Relaxed structures from a DFT study of interstitial Al at the C core of the Lomer edge dislocation in SiC (F-43m)

They can include metastable forms and reference structures, such as a clean host or a free molecule. Learned potentials proposed many of the starting structures, and made any amorphous part.

The defect in the dipole's cell (AlC280Si280, charge -1), relaxed in r2SCAN:
561
Lattice="15.3561 -15.482 -1.5404 15.3562 15.482 1.5401 0 0 12.3218" pbc="T T T"
Si 15.381 -13.804 0.004
C 17.017 -12.71 0.003
C 13.984 -12.63 0.008
Si 15.763 -9.392 0.002
Si 18.843 -9.427 0.001
Si 12.746 -9.331 0.002
Si 9.729 -9.237 -0.001
C 14.28 -8.272 0.002
C 17.32 -8.298 0.001
C 20.437 -8.335 0.001
C 8.187 -8.221 0
C 11.268 -8.23 0.001
Si 6.653 -5.181 0.001
Si 9.721 -5.181 0.001
Si 12.721 -5.089 0.001
Si 15.711 -4.998 0.001
Si 18.801 -4.945 0
Si 21.975 -4.848 0.009
Si 25.111 -4.848 0.008
C 8.187 -4.192 0.001
C 5.189 -4.074 0.001
C 11.185 -4.074 0.001
C 14.139 -3.916 0.001
C 17.178 -3.865 0.001
C 20.296 -3.783 0.001
C 26.79 -3.784 0.001
C 23.543 -3.735 0.048
Si 7.045 -1.052 0.001
Si 9.329 -1.052 0.001
Si 4.221 -0.679 0.001
Si 12.152 -0.679 0.001
Si 1.221 -0.58 0.001
Si 15.153 -0.581 0
Si 18.146 -0.513 0
Si 28.941 -0.513 0
Si 21.036 -0.343 -0.006
Si 26.05 -0.344 -0.006
Si 23.543 -0.179 -0.007
Si 23.546 -2.434 1.414
C 15.111 -14.896 1.539
Si 14.107 -11.554 1.548
Si 17.152 -11.62 1.544
C 15.689 -10.481 1.545
C 18.779 -10.548 1.542
C 12.693 -10.381 1.546
Si 8.187 -7.209 1.541
Si 11.267 -7.209 1.542
Si 14.283 -7.206 1.543
Si 17.324 -7.189 1.542
Si 20.437 -7.184 1.543
Si 23.544 -7.178 1.541
C 6.644 -6.197 1.542
C 9.73 -6.197 1.542
C 12.768 -6.135 1.542
C 15.776 -6.089 1.543
C 18.854 -6.07 1.542
C 21.977 -6.02 1.543
Si 8.187 -3.189 1.542
Si 5.263 -3.031 1.542
Si 11.111 -3.031 1.542
Si 14.006 -2.831 1.542
Si 17.036 -2.766 1.543
Si 20.163 -2.672 1.547
Si 26.924 -2.673 1.547
C 6.777 -2.059 1.542
C 9.597 -2.06 1.542
C 3.957 -1.763 1.541
C 12.417 -1.763 1.541
C 15.41 -1.669 1.541
C 18.46 -1.603 1.537
C 28.626 -1.603 1.537
C 21.55 -1.428 1.54
C 25.535 -1.429 1.54
Si 6.26 1.442 1.542
Si 10.114 1.442 1.542
Si 3.091 1.607 1.542
Si 13.283 1.607 1.542
Si 16.349 1.678 1.544
Si 22.193 2.054 1.542
Si 24.893 2.054 1.542
C 8.187 2.418 1.542
C 4.809 2.665 1.541
C 11.565 2.665 1.542
C 14.714 2.771 1.543
C 17.746 2.852 1.548
C 23.543 3.241 1.508
Si 6.628 5.969 1.541
Si 9.746 5.969 1.541
Si 12.888 6.054 1.541
Si 15.968 6.09 1.543
Si 18.985 6.15 1.543
Si 22.002 6.245 1.539
C 8.187 7.134 1.541
C 11.294 7.147 1.541
C 14.41 7.183 1.542
C 17.45 7.21 1.542
C 20.462 7.252 1.541
Si 19.009 10.393 1.541
Si 12.93 10.537 1.54
Si 16.019 10.484 1.541
C 14.553 11.618 1.541
C 17.591 11.565 1.541
Si 19.339 1.786 1.554
Si 27.747 1.785 1.553
C 20.652 3.041 1.551
C 26.434 3.041 1.551
C 23.544 -3.619 3.048
Si 15.341 -13.814 3.082
C 16.993 -12.718 3.081
C 13.942 -12.647 3.083
Si 15.76 -9.392 3.084
Si 18.839 -9.429 3.083
Si 12.743 -9.331 3.084
Si 9.725 -9.242 3.077
C 14.278 -8.272 3.084
C 17.318 -8.299 3.083
C 20.434 -8.338 3.082
C 8.187 -8.224 3.079
C 11.264 -8.232 3.08
Si 6.653 -5.182 3.083
Si 9.721 -5.182 3.083
Si 12.723 -5.089 3.083
Si 15.715 -4.996 3.084
Si 18.804 -4.947 3.084
Si 21.966 -4.837 3.064
Si 25.121 -4.838 3.064
C 8.187 -4.192 3.083
C 5.187 -4.074 3.083
C 11.187 -4.074 3.083
C 14.144 -3.916 3.083
C 17.187 -3.864 3.084
C 20.304 -3.788 3.084
C 26.783 -3.788 3.084
Si 7.041 -1.049 3.082
Si 9.333 -1.048 3.082
Si 4.199 -0.679 3.081
Si 12.175 -0.679 3.081
Si 1.161 -0.581 3.081
Si 15.214 -0.581 3.081
Si 18.305 -0.509 3.079
Si 28.782 -0.51 3.079
Si 21.475 -0.362 3.08
Si 25.611 -0.363 3.08
C 5.916 0.379 3.081
C 10.459 0.379 3.081
C 2.829 0.52 3.081
C 13.545 0.52 3.081
C 16.619 0.586 3.08
C 19.701 0.691 3.082
C 27.385 0.691 3.082
C 22.713 1.038 3.068
C 24.373 1.037 3.068
Si 8.187 3.595 3.082
Si 4.926 3.774 3.082
Si 11.448 3.774 3.082
Si 14.579 3.862 3.084
Si 17.623 3.927 3.088
Si 20.587 4.084 3.084
Si 26.5 4.084 3.084
Si 23.543 4.233 3.061
C 6.604 4.801 3.082
C 9.771 4.801 3.082
C 12.951 4.934 3.082
C 16.042 5.001 3.085
C 19.037 5.101 3.086
C 22.015 5.231 3.072
C 25.071 5.231 3.072
Si 11.294 8.298 3.084
Si 14.407 8.293 3.083
Si 17.447 8.276 3.083
Si 20.463 8.273 3.082
C 18.963 9.347 3.082
C 12.876 9.412 3.083
C 15.955 9.393 3.083
C 9.754 9.462 3.084
Si 14.694 12.716 3.083
Si 17.724 12.65 3.083
C 16.321 13.813 3.081
C 15.093 -14.901 4.622
Si 14.094 -11.562 4.621
Si 17.143 -11.624 4.621
C 18.773 -10.551 4.621
C 15.68 -10.485 4.621
C 12.682 -10.387 4.622
Si 8.187 -7.213 4.623
Si 11.265 -7.212 4.623
Si 14.285 -7.205 4.623
Si 17.325 -7.188 4.623
Si 20.439 -7.181 4.618
Si 23.543 -7.176 4.617
C 6.645 -6.199 4.623
C 9.729 -6.198 4.623
C 12.767 -6.137 4.623
C 15.779 -6.087 4.623
C 18.858 -6.069 4.624
C 21.988 -6.005 4.613
Si 8.187 -3.187 4.622
Si 5.257 -3.029 4.622
Si 11.117 -3.029 4.622
Si 14.025 -2.828 4.622
Si 17.076 -2.758 4.621
Si 20.236 -2.66 4.62
Si 26.851 -2.661 4.62
Si 23.544 -2.515 4.601
C 6.774 -2.058 4.622
C 9.6 -2.058 4.622
C 3.944 -1.763 4.621
C 12.43 -1.763 4.621
C 15.441 -1.67 4.621
C 18.53 -1.606 4.619
C 28.556 -1.606 4.619
C 21.742 -1.471 4.618
C 25.345 -1.471 4.618
Si 6.25 1.44 4.622
Si 10.125 1.44 4.622
Si 3.071 1.603 4.622
Si 13.303 1.603 4.622
Si 16.389 1.668 4.622
Si 19.409 1.76 4.624
Si 27.678 1.76 4.624
Si 22.25 2.059 4.617
Si 24.837 2.059 4.617
C 8.187 2.418 4.622
C 4.798 2.663 4.621
C 11.576 2.663 4.621
C 14.737 2.764 4.622
C 17.788 2.835 4.623
C 20.693 3.03 4.621
C 26.394 3.03 4.621
C 23.543 3.293 4.615
Si 6.627 5.967 4.622
Si 9.748 5.967 4.622
Si 12.891 6.052 4.623
Si 15.97 6.089 4.624
Si 18.987 6.151 4.624
Si 22.005 6.24 4.617
C 8.187 7.133 4.621
C 11.296 7.144 4.622
C 14.412 7.183 4.623
C 17.452 7.21 4.624
C 20.466 7.249 4.62
Si 19.007 10.393 4.623
Si 12.927 10.534 4.624
Si 16.015 10.486 4.624
C 14.544 11.618 4.624
C 17.586 11.565 4.623
C 23.543 -3.663 6.144
Si 15.343 -13.813 6.161
C 16.995 -12.717 6.161
C 13.945 -12.644 6.158
Si 15.76 -9.393 6.159
Si 18.841 -9.429 6.159
Si 12.743 -9.332 6.16
Si 9.725 -9.243 6.168
C 14.278 -8.273 6.16
C 17.319 -8.3 6.16
C 20.436 -8.335 6.158
C 8.187 -8.224 6.165
C 11.264 -8.233 6.165
Si 6.652 -5.181 6.162
Si 9.722 -5.181 6.162
Si 12.726 -5.087 6.162
Si 15.722 -4.992 6.162
Si 18.813 -4.94 6.162
Si 21.967 -4.854 6.159
Si 25.12 -4.855 6.159
C 8.187 -4.191 6.162
C 5.185 -4.073 6.162
C 11.189 -4.073 6.162
C 14.15 -3.914 6.162
C 17.198 -3.858 6.162
C 20.323 -3.779 6.162
C 26.763 -3.78 6.162
Si 7.04 -1.047 6.162
Si 9.334 -1.047 6.162
Si 4.191 -0.68 6.162
Si 12.183 -0.68 6.162
Si 1.146 -0.582 6.162
Si 15.228 -0.582 6.162
Si 18.332 -0.513 6.163
Si 28.755 -0.514 6.163
Si 21.533 -0.373 6.167
Si 25.554 -0.373 6.167
C 5.911 0.378 6.162
C 10.463 0.378 6.162
C 2.82 0.518 6.162
C 13.554 0.518 6.162
C 16.637 0.581 6.162
C 19.733 0.677 6.162
C 27.353 0.677 6.162
C 22.722 1.052 6.164
C 24.365 1.052 6.164
Si 8.187 3.593 6.161
Si 4.921 3.772 6.161
Si 11.453 3.772 6.161
Si 14.588 3.858 6.161
Si 17.637 3.92 6.161
Si 20.603 4.079 6.162
Si 26.484 4.079 6.162
Si 23.543 4.254 6.163
C 6.602 4.799 6.161
C 9.772 4.799 6.161
C 12.957 4.93 6.161
C 16.051 4.996 6.161
C 19.048 5.095 6.162
C 22.014 5.242 6.162
C 25.072 5.242 6.162
Si 11.291 8.301 6.158
Si 14.405 8.293 6.163
Si 17.446 8.277 6.163
Si 20.465 8.27 6.163
C 18.963 9.345 6.163
C 12.873 9.413 6.164
C 15.952 9.395 6.163
C 9.743 9.477 6.154
Si 14.655 12.724 6.161
Si 17.706 12.654 6.162
C 16.29 13.812 6.161
C 15.116 -14.894 7.703
Si 14.108 -11.555 7.696
Si 17.153 -11.62 7.699
C 15.689 -10.481 7.698
C 18.78 -10.547 7.7
C 12.694 -10.382 7.698
Si 8.187 -7.209 7.704
Si 11.268 -7.209 7.702
Si 14.285 -7.206 7.7
Si 17.326 -7.188 7.7
Si 20.44 -7.183 7.699
Si 23.544 -7.178 7.699
C 6.644 -6.197 7.702
C 9.73 -6.197 7.702
C 12.769 -6.135 7.701
C 15.779 -6.088 7.7
C 18.858 -6.069 7.699
C 21.982 -6.016 7.698
Si 8.187 -3.187 7.702
Si 5.257 -3.029 7.702
Si 11.117 -3.029 7.702
Si 14.024 -2.828 7.702
Si 17.075 -2.758 7.703
Si 20.236 -2.66 7.708
Si 26.851 -2.66 7.708
Si 23.544 -2.539 7.717
C 6.774 -2.058 7.702
C 9.6 -2.058 7.701
C 3.944 -1.763 7.702
C 12.43 -1.763 7.702
C 15.44 -1.67 7.703
C 18.528 -1.605 7.705
C 28.558 -1.605 7.705
C 21.738 -1.472 7.712
C 25.349 -1.471 7.711
Si 6.25 1.44 7.701
Si 10.124 1.44 7.701
Si 3.072 1.604 7.701
Si 13.302 1.603 7.701
Si 16.387 1.669 7.701
Si 19.403 1.764 7.698
Si 27.683 1.764 7.698
Si 22.25 2.06 7.711
Si 24.837 2.06 7.711
C 8.187 2.418 7.701
C 4.799 2.663 7.701
C 11.575 2.663 7.701
C 14.735 2.765 7.701
C 17.785 2.838 7.698
C 20.692 3.031 7.703
C 26.395 3.031 7.703
C 23.543 3.294 7.71
Si 6.627 5.968 7.699
Si 9.747 5.968 7.699
Si 12.89 6.053 7.7
Si 15.97 6.088 7.7
Si 18.987 6.15 7.7
Si 22.005 6.239 7.708
C 8.187 7.135 7.698
C 11.294 7.146 7.698
C 14.412 7.182 7.701
C 17.452 7.209 7.7
C 20.466 7.249 7.705
Si 19.004 10.395 7.702
Si 12.917 10.542 7.703
Si 16.008 10.49 7.702
C 14.532 11.623 7.702
C 17.58 11.568 7.702
Si 15.382 -13.804 9.239
C 17.018 -12.71 9.24
C 13.985 -12.63 9.237
Si 15.763 -9.392 9.24
Si 18.843 -9.427 9.241
Si 12.746 -9.332 9.241
Si 9.729 -9.237 9.246
C 14.28 -8.272 9.241
C 17.321 -8.298 9.24
C 20.437 -8.334 9.241
C 8.187 -8.222 9.244
C 11.268 -8.23 9.243
Si 6.652 -5.181 9.242
Si 9.722 -5.181 9.242
Si 12.724 -5.088 9.241
Si 15.716 -4.996 9.24
Si 18.808 -4.944 9.24
Si 21.98 -4.842 9.242
Si 25.106 -4.842 9.241
C 8.187 -4.192 9.241
C 5.187 -4.074 9.241
C 11.187 -4.074 9.241
C 14.144 -3.916 9.241
C 17.187 -3.864 9.24
C 20.309 -3.786 9.241
C 26.778 -3.787 9.241
C 23.543 -3.69 9.207
Si 7.041 -1.049 9.242
Si 9.333 -1.049 9.242
Si 4.2 -0.679 9.242
Si 12.174 -0.679 9.242
Si 1.164 -0.58 9.243
Si 15.21 -0.58 9.243
Si 18.299 -0.507 9.245
Si 28.787 -0.507 9.244
C 5.916 0.379 9.242
C 10.458 0.379 9.242
C 2.832 0.521 9.242
C 13.542 0.521 9.242
C 16.614 0.588 9.243
C 19.69 0.701 9.235
C 27.396 0.701 9.235
Si 8.187 3.595 9.24
Si 4.927 3.775 9.24
Si 11.448 3.774 9.24
Si 14.578 3.862 9.239
Si 17.622 3.927 9.236
Si 20.586 4.083 9.241
Si 26.5 4.083 9.241
C 6.604 4.802 9.24
C 9.77 4.802 9.24
C 12.95 4.934 9.24
C 16.041 5.001 9.239
C 19.037 5.1 9.239
Si 11.291 8.299 9.239
Si 14.404 8.293 9.24
Si 17.445 8.276 9.24
Si 20.462 8.273 9.242
C 18.961 9.347 9.241
C 12.872 9.413 9.24
C 15.951 9.394 9.24
C 9.749 9.465 9.238
Si 14.655 12.724 9.243
Si 17.706 12.654 9.242
C 16.291 13.812 9.243
Si 21.459 -0.353 9.251
Si 25.627 -0.353 9.25
C 22.711 1.04 9.259
C 24.375 1.04 9.259
Si 23.543 4.232 9.266
C 22.015 5.23 9.254
C 25.071 5.23 9.254
C 15.202 -14.886 10.782
Si 14.114 -11.552 10.783
Si 17.158 -11.618 10.782
C 15.693 -10.48 10.782
C 18.783 -10.547 10.782
C 12.696 -10.383 10.783
Si 8.187 -7.208 10.783
Si 11.268 -7.208 10.782
Si 14.284 -7.206 10.782
Si 17.325 -7.188 10.782
Si 20.441 -7.179 10.782
Si 23.544 -7.174 10.782
C 6.643 -6.197 10.782
C 9.731 -6.197 10.782
C 12.769 -6.135 10.782
C 15.777 -6.089 10.781
C 18.856 -6.069 10.781
C 21.985 -6.011 10.783
Si 8.187 -3.189 10.782
Si 5.263 -3.031 10.782
Si 11.111 -3.031 10.782
Si 14.004 -2.831 10.781
Si 17.031 -2.765 10.779
Si 20.161 -2.66 10.777
Si 26.925 -2.66 10.777
C 6.777 -2.059 10.782
C 9.597 -2.059 10.782
C 3.959 -1.762 10.783
C 12.415 -1.762 10.783
C 15.405 -1.669 10.783
C 18.448 -1.603 10.786
C 28.638 -1.603 10.785
C 21.497 -1.382 10.792
C 25.588 -1.383 10.792
Si 6.261 1.442 10.781
Si 10.114 1.442 10.781
Si 3.092 1.608 10.781
Si 13.282 1.608 10.781
Si 16.348 1.678 10.779
Si 19.338 1.785 10.771
Si 27.748 1.785 10.771
Si 22.193 2.053 10.786
Si 24.894 2.053 10.786
C 8.187 2.418 10.781
C 4.81 2.666 10.781
C 11.564 2.665 10.781
C 14.713 2.772 10.78
C 17.745 2.852 10.777
C 20.652 3.04 10.775
C 26.434 3.04 10.775
C 23.543 3.24 10.82
Si 6.628 5.97 10.781
Si 9.746 5.969 10.781
Si 12.887 6.055 10.781
Si 15.967 6.09 10.78
Si 18.984 6.15 10.781
Si 22.001 6.245 10.786
C 8.187 7.135 10.781
C 11.293 7.147 10.781
C 14.41 7.183 10.781
C 17.45 7.209 10.781
C 20.462 7.252 10.783
Si 19.006 10.394 10.781
Si 12.922 10.537 10.78
Si 16.014 10.485 10.78
C 14.544 11.618 10.78
C 17.586 11.566 10.781
Al 23.542 -2.421 10.855
C 5.929 0.38 12.322
C 10.445 0.38 12.323
C 2.864 0.524 12.323
C 13.51 0.524 12.323
C 16.528 0.596 12.323
C 19.453 0.718 12.328
C 27.633 0.718 12.328
C 22.195 1.025 12.327
C 24.891 1.025 12.327
Si 8.187 3.596 12.322
Si 4.929 3.775 12.322
Si 11.445 3.775 12.322
Si 14.573 3.864 12.322
Si 17.617 3.929 12.323
Si 20.585 4.083 12.324
Si 26.501 4.083 12.324
Si 23.543 4.246 12.325
C 6.605 4.802 12.322
C 9.769 4.802 12.322
C 12.948 4.935 12.322
C 16.037 5.002 12.323
C 19.034 5.099 12.323
C 22.011 5.236 12.324
C 25.076 5.236 12.324
Si 11.289 8.303 12.322
Si 14.405 8.293 12.322
Si 17.446 8.276 12.322
Si 20.462 8.274 12.322
C 18.961 9.347 12.322
C 12.875 9.412 12.321
C 15.953 9.393 12.321
C 9.746 9.471 12.323
Si 14.699 12.717 12.32
Si 17.726 12.651 12.321
C 16.325 13.813 12.323
